First-principles data

Within DFT-r2SCAN, sodium hexafluorotantalate (No. 132) (+4.5% shear deformation between [001] and [110]) is found to have a hole effective mass (harmonic mean over directions) of 4.569 m_e, an energy difference ΔE with respect to the unstrained lattice of 0.228 meV atom⁻¹ and a shearing stress (τ) of 0.152 GPa.

PbZn4S5 (No. 119) was studied in MS0, where its hole effective mass (harmonic mean over directions) equals 0.454 m_e.

rhombohedral selenium (No. 148) (under 4.5 GPa) was studied in PBEsol+D3+SOC (remark: doubtful), where its hole effective mass (harmonic mean over directions) equals 1.858 m_e. As measured, Se (trigonal, P3121) at ambient pressure has a hole mass of 1.4 m_e (density-of-states).

Within r²SCAN+D4, borazine (BNH2) is found to have a hole effective mass (harmonic mean over directions) of 4.979 m_e.

Within DFT-PBEsol, KAuS2 (No. 63) is found to have a hole effective mass (harmonic mean over directions) of 1.191 m_e.

Within DFT (LDA), BaSrSn2Se4 (P2/m) (remark: doubtful) is found to have a hole effective mass (harmonic mean over directions) of 0.267 m_e.

Within DFT-PBEsol, GaSeF (No. 186) is found to have a hole effective mass (harmonic mean over directions) of 0.087 m_e.

RbBrCl2 (R-3m) was studied in DFT (LDA), where its hole effective mass (harmonic mean over directions) equals 2.155 m_e, its Hill shear modulus equals 9.44 GPa, its Hill-averaged Young's modulus equals 24.63 GPa, its C11 equals 36.33 GPa and its C12 equals 16.26 GPa.

Within DFT-r2SCAN, SrMg2P2O8 (No. 147) (remark: doubtful) is found to have a hole effective mass (harmonic mean over directions) of 4.843 m_e.

Lu8O8H7F (No. 160) (under 10 GPa) was studied in r²SCAN+SOC, where its hole effective mass (harmonic mean over directions) equals 1.303 m_e.

Within PBEsol+D3(BJ), C7H7ClO4 (No. 2) (remark: doubtful) is found to have a hole effective mass (harmonic mean over directions) of 5.075 m_e.

BaIn2SnO6 (R-3) (on the lattice of SrIn2SnO6) was studied in DFT-PBEsol (remark: doubtful), where its hole effective mass (harmonic mean over directions) equals 1.840 m_e.

Within DFT-r2SCAN, Ca5MgTe5S (Cm) (+1.5% biaxial strain in the (100) plane) is found to have a hole effective mass (harmonic mean over directions) of 0.417 m_e, an energy difference ΔE with respect to the unstrained lattice of 3.147 meV atom⁻¹ and a direction-averaged in-plane stress σip (positive for tension) of 1.134 GPa.

hafnium silicate (No. 65) ((010)-plane biaxial strain: -1.2%) was studied in mBJ, where its hole effective mass (harmonic mean over directions) equals 1.971 m_e.

Within PBEsol+D3, tetragonal CHN (under 3 GPa) (remark: doubtful) is found to have a hole effective mass (harmonic mean over directions) of 2.242 m_e.

Within DFT-PBEsol, Sb7O5F11 (No. 5) (under 5 GPa) (remark: doubtful) is found to have a hole effective mass (harmonic mean over directions) of 4.636 m_e.